Simulation summary

Task: estimate the GLLB-SC result for ordered Cd0.25Mg0.75S0.75Se0.25 (No. 156).
Answer: theoretical bandgap 3.99 eV

Task: estimate the PET-OMat-S (machine-learned potential) result for RbKCuBr4 (No. 119).
Answer: frequency of the lowest Γ-point optical mode (negative values denote imaginary frequencies) -27.70 1/cm

Q: What does PBEsol give for Sr2MnO3Cl (No. 129) (spins alternating (100) planes)?
A: The largest local spin magnetic moment μ_spin is 3.486 μB and the energy difference ΔE with respect to the ferromagnetically initialised state is 12.86 meV per Mn atom.

Task: estimate the PET-OMat-S (machine-learned potential) result for CuCo3 (No. 187).
Answer: K0 172 GPa

Task: estimate the r2SCAN result for Al3As2Sb (No. 8) (+2% biaxial strain in the (001) plane).
Answer: largest Sb–ligand distance in the first coordination shell 2.670 angstrom and strain component in the direction normal to (001) -1.538 %

Task: estimate the TPSS result for tetragonal WSi2 (No. 139).
Answer: electronic density of states near the Fermi level (within about 0.2 eV) 0.084 states/eV per atom

Task: estimate the SevenNet-l3i5+D3(BJ) (machine-learned potential) result for BaMgSeTe (No. 160).
Answer: ΔHf -1.45 eV atom⁻¹

Q: What does HSEsol give for ScNaF4 (No. 166) (+2.4% uniaxial strain along [0001])?
A: The theoretical bandgap is 8.52 eV.

Task: estimate the LDA result for ordered Sn0.25Si0.75 (No. 166).
Answer: K0 79 GPa

Q: What does PBE give for ordered Al1.5Ga0.5S3 (No. 146) (+1.5% uniaxial strain along [0001])?
A: The theoretical bandgap is 1.79 eV.

Task: estimate the PBE result for a two-dimensional structure of TiMoSe2Te2.
Answer: electronic density of states near the Fermi level (within about 0.2 eV) 0.569 states/eV per atom

Q: What does PBEsol give for Ti3Mo3Co7 (No. 160) (+1.5% biaxial strain in the (11-20) plane, other dimensions held)?
A: The theoretical bandgap is 0.00 eV.

Task: estimate the CHGNet 0.3.0 (machine-learned potential) result for CoNiSi4 (No. 166) (+3% biaxial strain in the (0001) plane).
Answer: volume 13.2 Å3/atom

Q: What does PBEsol give for MgTiNi2Bi2 (No. 160) (+1% biaxial strain in the (0001) plane)?
A: The unit-cell parameter a is 4.336 angstrom, the length of lattice vector c is 20.99 angstrom, the crystal density is 8.857 g cm⁻³, the ⟨dNN⟩ is 2.569 angstrom, the minimum distance from Mg to its nearest neighbors is 2.689 angstrom and the largest Mg–ligand distance in the first coordination shell is 3.064 angstrom.

Q: What does r2SCAN+rVV10 give for PbTeO3 (No. 11) (+1% uniaxial strain along [010])?
A: The CBM effective mass is 1.82 m_e.

Task: estimate the PBEsol result for L10 FePd (No. 123) (at 10 GPa) (remark: without LO-TO splitting).
Answer: highest-frequency Γ mode without LO–TO splitting 277 1/cm